With r²SCAN, we obtain for the Ti3Si2N6(0001) surface in #166 a surface energy σ of 0.06 J/m2.

Calculations on the BaBeO2(010) surface in #64 with r²SCAN yield a surface energy σ of 0.49 J/m2.

With r²SCAN, we obtain for the CdIr2Se4(100) surface in #227 (remark: may be polar) a surface energy σ of 0.93 J/m2.

Calculations on the Mg2Ni3Pt(10-11) surface in #166 with r²SCAN yield a surface energy σ of 1.68 J/m2.

Calculations on the CsZrTe2(0001) surface in #166 with r2SCAN+rVV10 yield a surface energy σ of 0.44 J/m2.

With r²SCAN, we obtain for the (001) surface of Ba2PdSi in P21/m a surface energy σ of 0.37 J/m2.

Calculations on the LaCdSb2(111) surface in #129 with r2SCAN+rVV10 yield a surface energy σ of 0.54 J/m2.

With r²SCAN, we obtain for the Ta3Ru8Al3Sn2(211) surface in #221 a surface energy σ of 2.73 J/m2.

With r²SCAN, we obtain for the NaHfPd6(101) surface in #123 a surface energy σ of 1.55 J/m2.

Calculations on the Ba3Ta2O8(01-15) surface in #166 with r²SCAN yield a surface energy σ of 0.61 J/m2.

Calculations on the (111) surface of Al2Hf2O7 in Fd-3m with r²SCAN yield a surface energy σ of 0.97 J/m2.

Calculations on the (410) surface of BaY2O4 in Pnma with r²SCAN yield a surface energy σ of 1.21 J/m2.

With r²SCAN, we obtain for the (021) surface of B6AsP5 in C222 a surface energy σ of 2.19 J/m2.

With r²SCAN, we obtain for the lanthanum tungsten nitride(010) surface in #15 a surface energy σ of 1.03 J/m2.

With r2SCAN+rVV10, we obtain for the KPtGa4Ge2(001) surface in #123 a surface energy σ of 0.55 J/m2.

With r²SCAN, we obtain for the magnesium arsenate(110) surface in #14 a surface energy σ of 0.69 J/m2.

With r²SCAN, we obtain for the Sr4Ir2O9(11-20) surface in #150 a surface energy σ of 0.84 J/m2.

With r²SCAN, we obtain for the (10-17) surface of Zr3Ta2N4 in P63/mmc a surface energy σ of 2.34 J/m2.

Calculations on the (010) surface of Zr3In in Cmcm with r²SCAN yield a surface energy σ of 1.11 J/m2.

Calculations on the (100) surface of Mg3Sn5O13 in P-1 with r2SCAN+rVV10 yield a surface energy σ of 1.42 J/m2.

Calculations on the (0001) surface of Ta3Ga2C2 in R-3m with r²SCAN yield a surface energy σ of 1.32 J/m2.

Calculations on the SrSiAs2(110) surface in #122 with r²SCAN yield a surface energy σ of 0.56 J/m2.

Calculations on the ordered InSb0.5As0.5(001) surface in #19 with r2SCAN+rVV10 yield a surface energy σ of 0.44 J/m2.

With r2SCAN+U, we obtain for the CuAl3O6(110) surface in #5 (remark: may be polar) a surface energy σ of 1.78 J/m2.

With r²SCAN, we obtain for the (100) surface of TaW2Pd in P42/mmc a surface energy σ of 2.97 J/m2.

Calculations on the (021) surface of SrCaI4 in P2/c with r2SCAN+rVV10 yield a surface energy σ of 0.29 J/m2.

With r²SCAN, we obtain for the (105) surface of V3Tc2 in I4/mmm a surface energy σ of 3.17 J/m2.

Calculations on the W3Os2SiC(111) surface in #227 with PBEsol yield a surface energy σ of 2.85 J/m2.

With r²SCAN, we obtain for the Co2ZrGe(210) surface in #225 a surface energy σ of 2.18 J/m2.

Calculations on the (20-21) surface of C14 MoBe2 in P63/mmc with r²SCAN yield a surface energy σ of 3.21 J/m2.

Calculations on the Zn8Be8Ge16PN31(011) surface in #1 with r²SCAN yield a surface energy σ of 1.91 J/m2.

Calculations on the Co7Ge(11-1) surface in #12 with r²SCAN yield a surface energy σ of 2.01 J/m2.